First-principles data

Compound & Space group & System & observed & Method & Remark & Result \\
\hline
BaLa$_3$LuSi$_3$O$_{13}$ & P6$_3$, #173 & - & - & r²SCAN & - & formation energy from the elements -3.5 eV/atom \\
MnNi2Al3 & P-3m1 & - & - & r²SCAN & - & maximum local moment m$_{max}$ 3.36 μB; saturation magnetisation μ_0M_s 0.00 T; unsigned degree of spin polarisation at E$_F$ 0.00 %; magnetic energy difference ΔE = E$_{other}$ − E$_{FM}$ (lowest-energy other order) -29 meV per magnetic atom \\
InPSe2S2 & P1 & start: r²SCAN & - & GW (G0W0 from r2SCAN) & - & calculated energy band gap 3.3 eV \\
BaNiO3 & P63cm & temperature: 300 & - & Boltzmann equation in the hybrid HSE06 & - & lowest principal lattice thermal conductivity (LTC) at 300 K from an HSE06 phonon BTE calculation 2.27 W m⁻¹ K⁻¹; ratio of maximum to minimum directional lattice thermal conductivity at 300 K from the Boltzmann transport equation with HSE06 15.55; mean frequency-normalised phonon linewidth at 300 K from HSE06 Boltzmann transport 1.41 %; fractional contribution of the wave-like channel to κ$_{ph}$ at T = 300 K (BTE, HSE06 force constants) 6.51 % \\
PbTiO3 & R3m & - & PbTiO3 (tetragonal, P4mm): highest zone-centre phonon 794 cm⁻¹ (single crystal, A1(LO3) mode, Raman) & HSE06 & without LO-TO splitting & highest phonon wavenumber at q = 0 (without LO–TO splitting) 597 cm-1 \\
MnP-type rhodium germanide & - & - & - & r²SCAN & - & net magnetization 0.0 μ_B/atom \\
BaY2Be2As4 & R-3m & (10-14) surface & - & r2SCAN+rVV10 & - & specific surface energy 0.8 J/m^2 \\
Ge$_2$VO$_6$ & P4$_2$/mnm, #136 & bands: r2scan, kelvin: 600 & - & r2SCAN+DMFT on the frontier bands at 600 K, paramagnetic & - & band gap in the paramagnetic state (frontier-band DMFT) 2.6 eV; single-axis long-lived local moment of the paramagnetic phase with the frontier bands treated in DMFT 1 μB \\
MgBeSn$_2$P$_4$ & I$\bar{4}$, #82 & - & - & r²SCAN & - & ρ 3.67 g/cc; ΔE vs. competing phases 30 meV per atom; crystal binding energy relative to isolated atoms 3.52 eV/atom \\
NaAl$_2$GeAs & P3m1, #156 & - & - & r2SCAN+rVV10 & - & calculated energy band gap 0.6 eV \\
WONI & Pnma, #62 & - & - & r2SCAN+rVV10 & - & ρ 6.94 g/cc; ΔE vs. competing phases 118 meV per atom; crystal binding energy relative to isolated atoms 5.30 eV/atom \\
RbMnHfF7 & Cmcm & (010) surface & - & r2SCAN+U & - & VBM depth below vacuum 5.5 eV \\
A15 W$_3$Si & - & - & - & r²SCAN & - & spin polarization P of the electric current (P < 0 for minority spin) 0.00 %; lowest intraband plasma frequency over all polarization directions 6.02 eV; maximum directional plasma frequency ω$_p$,max 6.02 eV; resistivity × mean free path (ρλ) 10.0 10⁻¹⁶ Ω m²; resistivity–mean free path product along the most favorable axis 10.0 10⁻¹⁶ Ω m²; resistivity–mean free path product along the least favorable axis 10.0 10⁻¹⁶ Ω m² \\
MoZn$_2$ & P6$_3$/mmc, #194 & - & - & isotropic Eliashberg theory in r2SCAN & - & T$_c$ (isotropic Migdal–Eliashberg) 1.9 K \\
Zn2PtO4 & P4122 & temperature: 300 & - & HSE06 & - & largest eigenvalue of the κ$_l$ tensor at 300 K (HSE06 + BTE) 21.34 W m⁻¹ K⁻¹; Tr(κ$_L$)/3 of the isotope-pure crystal at 300 K from the phonon Boltzmann equation with HSE06 19.93 W m⁻¹ K⁻¹; relative contribution of four-phonon processes to the scattering of heat-carrying modes at 300 K, from the Boltzmann transport equation with HSE06 4.4 %; phonon MFP at 50% of cumulative κ$_L$ at 300 K from the HSE06 Boltzmann transport equation 252.9 nm; phonon thermal conductivity along a at 300 K from the BTE with HSE06 force constants 18.91 W m⁻¹ K⁻¹; HSE06 phonon thermal conductivity in the b direction at 300 K from Boltzmann transport theory 18.91 W m⁻¹ K⁻¹ \\
(211) chalcopyrite magnesium silicon nitride surface & I$\bar{4}$2d, #122 & - & - & r²SCAN & may be polar & specific surface energy 2.9 J/m^2 \\
NaFe$_2$PtO$_4$ & P$\bar{3}$m1, #164 & - & - & Meep, on r2SCAN+U & - & wire-grid polarizer extinction ratio at 365 nm 15.7 dB; transmittance of the wire-grid polariser at a wavelength of 365 nm 69 % \\
BaPdP2O7 & C2/m & - & - & r2SCAN+rVV10 & - & bulk modulus 59 GPa \\
CaHgO$_2$ & R$\bar{3}$m, #166 & - & - & an optimally tuned hybrid (PBE-based) & - & tuned short-range Hartree–Fock exchange fraction 24.5 %; spread of the Wannier function used for tuning 1.04 Å² \\
Ta$_5$Sn$_2$Ge & I4/mcm, #140 & - & - & r2SCAN+rVV10 & - & V/N 18 Å^3/atom \\
MgNiPdO$_4$ & P2/m, #10 & - & - & r2SCAN+U & - & ρ 5.59 g/cc; ΔE vs. competing phases 9 meV per atom \\
Cd$_3$Ga$_2$Si$_2$As$_2$P$_2$S$_4$ & Pc, #7 & - & - & r²SCAN & - & ΔE vs. competing phases 23 meV per atom \\
Ti$_2$Ta$_2$C$_3$O & R$\bar{3}$m, #166 & spin-orbit: if heavy & - & Eliashberg theory (on r2SCAN's linear response, with PBEsol's spin-orbit correction) & - & intrinsic coherence length ξ$_0$ (r²SCAN, SOC-corrected where applicable) 69 nm; spread of the SC gap Δ(k) over the FS (r2SCAN, incl. any SOC correction) 39 %; λ$_{ep}$⟨(ħω)²⟩ in r²SCAN, including any correction for spin–orbit coupling 1038 meV² \\
AlHf$_4$S$_8$ & F$\bar{4}$3m, #216 & - & - & r2SCAN+rVV10 & - & formation energy from the elements -1.7 eV/atom \\